Computed values

| crystal | space group | case | functional | remark | result |
|---|---|---|---|---|---|
| rhombohedral Cd2Zn5S6Se | R3m | neutral sulfur vacancy (site 1 of 6), pure-element reservoirs, 42-atom supercell | PET-OMat-S (machine-learned potential) | - | defect formation energy 3.64 eV |
| KTi2F7 | Cmmm | neutral F vacancy (site 1 of 3), 30-atom cell, from the pure elements | DFT (LDA) | doubtful: it includes the strain energy of another functional's geometry | defect formation energy 6.07 eV |
| monoclinic RhSbSe4 | C2/m | two-dimensional crystal, 1L | rVV10 | - | ionization energy 5.69 eV |
| tetragonal TaW5Mo4 | P4/mmm | (110) facet, thickness t = 8.9 Å | DFT-r2SCAN | - | electronic DOS in a window of about ±0.2 eV centered on the Fermi energy 0.732 states/eV per atom |
| Hf3S3Se2Te | - | neutral tellurium antisite on the sulfur site in a sheet, 36 atoms per supercell | DFT-PBEsol | - | CBM depth below vacuum 5.01 eV |
| trigonal InGaAl4P6 | P3m1 | neutral phosphorus vacancy (site 6 of 6), 36 atoms per supercell | HSEsol | doubtful | total magnetization of the cell 1 μB |
| orthorhombic Co5Ni2Ga | Amm2 | cadmium on the gallium site, 1/4 substitution | r2SCAN+rVV10 | - | electronic DOS in a window of about ±0.4 eV centered on the Fermi energy 0.798 states/eV per atom; near-EF spin polarization -61.41 %; total magnetization of the cell 39.65 μB; highest spin moment of any atom 1.982 μB |
| rhombohedral Pt2NiCuAl2 | R3m | - | DFT-r2SCAN | - | cell length a 4.029 Å; lattice parameter c 20.61 Å |
| monoclinic TaNb4Se2S2 | C2/m | neutral native sulfur interstitial, 27 atoms per supercell | DFT-HSE06 | - | electronic DOS in a window of about ±0.4 eV centered on the Fermi energy 0.376 states/eV per atom |
| trigonal Sn3Ge4C | P3m1 | (11-20) facet, thickness t = 4.0 Å | DFT-HSE06 | doubtful: it includes the strain energy of another functional's geometry | E_surf 0.60 J/m2 |
| hexagonal YbFe2 | P6_3/mmc | (10-10) facet, thickness t = 8.6 Å | optPBE-vdW | 4f moments left out | net magnetic moment μ 1.35 Bohr magnetons per atom |
| cubic HfFeRhAl | F-43m | (110) facet, thickness t = 10.8 Å | SevenNet-l3i5 (machine-learned potential) | - | E_surf 1.82 J/m2 |
| monoclinic Ba2Ta2O7 | C2/m | - | DFT-PBEsol | without LO-TO splitting | highest Γ-point phonon frequency 912 cm-1 |
| rhombohedral LaBiAl2O6 | R32 | lead on the bismuth site, 1/4 substitution | DFT-PBEsol | - | total magnetization of the cell 0.988 μB; highest spin moment of any atom 0.188 μB |
| triclinic VP2O7 | P1 | - | DFT-r2SCAN | - | highest spin moment of any atom 0.784 μB |
| BaRhCu2 | - | (11-20)-oriented film, ≈8-Å-thick layer with the outermost Cu substituted by Ni, indices in the ordered crystal's lattice basis | DFT-r2SCAN | - | net magnetic moment μ 0.26 Bohr magnetons per atom |